Calculated properties

At the r2SCAN+rVV10 level, La3Sb2S in P-3m1 shows a theoretical density of 6.09 g/cc, an energy above the lowest-energy combination of other phases of 31 meV per atom, a cohesive energy Ec of 5.36 eV per atom and an electronic density of states at the Fermi level N(EF) of 0.35 per eV per atom.

At the rev-vdW-DF2 level, TaBSe in R-3m shows a theoretical density of 9.98 g/cc, an energy above the lowest-energy combination of other phases of -46 meV per atom and an electronic density of states at the Fermi level N(EF) of 0.19 per eV per atom.